Calculated properties

| formula | space group | method | result |
|---|---|---|---|
| Cs2GeSe3 | C2/m | r2SCAN+rVV10 | density-of-states mass of conduction electrons 1.8 m_e; CB effective density of states at 300 K 6.2e+19 cm^-3; gap to the next-higher conduction band 0.42 eV; hole effective mass mp* 2.1 m_e; density of states effective mass of holes 2.2 m_e; effective density of states in the valence band at 300 K 8e+19 cm^-3 |
| sodium beryllium chloride (Na2BeCl4) | Pnma | r2SCAN meta-GGA | density-of-states mass of conduction electrons 0.45 m_e; CB effective density of states at 300 K 7.6e+18 cm^-3; gap to the next-higher conduction band 0.80 eV; hole effective mass mp* 5.8 m_e; density of states effective mass of holes 5.4 m_e; effective density of states in the valence band at 300 K 3.1e+20 cm^-3 |
| indium gallium thorium chloride (InGaThCl6) | P-31c | r2SCAN+rVV10 | density-of-states mass of conduction electrons 12 m_e; CB effective density of states at 300 K 9.8e+20 cm^-3; gap to the next-higher conduction band 0.00 eV; hole effective mass mp* 1.6 m_e; density of states effective mass of holes 1.9 m_e; effective density of states in the valence band at 300 K 6.4e+19 cm^-3 |
| SrCa2N2 | P-3m1 | r2SCAN meta-GGA | density-of-states mass of conduction electrons 0.36 m_e; CB effective density of states at 300 K 5.5e+18 cm^-3; gap to the next-higher conduction band 1.50 eV; hole effective mass mp* 1.7 m_e; density of states effective mass of holes 4.0 m_e; effective density of states in the valence band at 300 K 2e+20 cm^-3 |
| RbCmO2 | R-3m | r2SCAN meta-GGA | density-of-states mass of conduction electrons 0.53 m_e; CB effective density of states at 300 K 9.7e+18 cm^-3; energy separation to the next conduction band of the same spin 0.59 eV; hole effective mass mp* 4.5 m_e; density of states effective mass of holes 8.9 m_e; effective density of states in the valence band at 300 K 6.7e+20 cm^-3 |
| Eu(OH)Cl | P63mc | r2SCAN meta-GGA | density-of-states mass of conduction electrons 0.28 m_e; CB effective density of states at 300 K 3.6e+18 cm^-3; energy separation to the next conduction band of the same spin 0.72 eV; absolute energy difference between the majority- and minority-spin conduction band edges 0.28 eV; hole effective mass mp* 26 m_e; density of states effective mass of holes 23 m_e |
| LiBaPO4 | P31c | r2SCAN meta-GGA | density-of-states mass of conduction electrons 0.58 m_e; CB effective density of states at 300 K 1.1e+19 cm^-3; gap to the next-higher conduction band 1.00 eV; hole effective mass mp* 2.8 m_e; density of states effective mass of holes 4.6 m_e; effective density of states in the valence band at 300 K 2.5e+20 cm^-3 |
| Sr7CaMn3Ti5O24 | Cm | r2SCAN+U | density-of-states mass of conduction electrons 0.98 m_e; CB effective density of states at 300 K 2.4e+19 cm^-3; energy separation to the next conduction band of the same spin 0.05 eV; hole effective mass mp* 1.8 m_e; density of states effective mass of holes 3.3 m_e; effective density of states in the valence band at 300 K 1.5e+20 cm^-3 |
| sodium strontium yttrium fluoride (NaSr2YF8) | I-4m2 | r2SCAN meta-GGA | density-of-states mass of conduction electrons 0.55 m_e; CB effective density of states at 300 K 1e+19 cm^-3; gap to the next-higher conduction band 0.62 eV; hole effective mass mp* 3.8 m_e; density of states effective mass of holes 4.2 m_e; effective density of states in the valence band at 300 K 2.1e+20 cm^-3 |
| C30H44N2O4 | P-1 | r2SCAN+rVV10 | density-of-states mass of conduction electrons 9.9 m_e; CB effective density of states at 300 K 7.9e+20 cm^-3; gap to the next-higher conduction band 1.15 eV; hole effective mass mp* 1.8 m_e; density of states effective mass of holes 4.2 m_e; effective density of states in the valence band at 300 K 2.1e+20 cm^-3 |
| Ba2TeF2 | I4/mmm | r2SCAN+rVV10 | density-of-states mass of conduction electrons 0.72 m_e; CB effective density of states at 300 K 1.5e+19 cm^-3; gap to the next-higher conduction band 0.32 eV; hole effective mass mp* 0.87 m_e; density of states effective mass of holes 11 m_e; effective density of states in the valence band at 300 K 8.6e+20 cm^-3 |
| gallium chromium hafnium selenide (GaCr3HfSe8) | R3m | r2SCAN meta-GGA | density-of-states mass of conduction electrons 0.31 m_e; CB effective density of states at 300 K 4.4e+18 cm^-3; energy separation to the next conduction band of the same spin 0.67 eV; hole effective mass mp* 2.1 m_e; density of states effective mass of holes 3.6 m_e; effective density of states in the valence band at 300 K 1.7e+20 cm^-3 |
| C12H14O5S | P-1 | r2SCAN+rVV10 | density-of-states mass of conduction electrons 7.2 m_e; CB effective density of states at 300 K 4.8e+20 cm^-3; gap to the next-higher conduction band 0.12 eV; hole effective mass mp* 7.4 m_e; density of states effective mass of holes 7.1 m_e; effective density of states in the valence band at 300 K 4.8e+20 cm^-3 |
| C12H12CdCl2N2 | C2/c | r2SCAN+rVV10 | density-of-states mass of conduction electrons 9.2 m_e; CB effective density of states at 300 K 7e+20 cm^-3; gap to the next-higher conduction band 0.25 eV; hole effective mass mp* 3.5 m_e; density of states effective mass of holes 4.3 m_e; effective density of states in the valence band at 300 K 2.2e+20 cm^-3 |
| beta-Sn2P2O7 | P-1 | r2SCAN meta-GGA | density-of-states mass of conduction electrons 0.90 m_e; CB effective density of states at 300 K 2.1e+19 cm^-3; gap to the next-higher conduction band 0.56 eV; hole effective mass mp* 8.5 m_e; density of states effective mass of holes 7.3 m_e; effective density of states in the valence band at 300 K 5e+20 cm^-3 |
| potassium cerium yttrium oxide (K3Ce2YO6) | C2/m | r2SCAN+U | density-of-states mass of conduction electrons 1.5 m_e; CB effective density of states at 300 K 4.7e+19 cm^-3; energy separation to the next conduction band of the same spin 0.51 eV; density of states effective mass of holes 33 m_e; effective density of states in the valence band at 300 K 4.8e+21 cm^-3; VB1–VB2 splitting in the spin channel of the VBM 2.97 eV |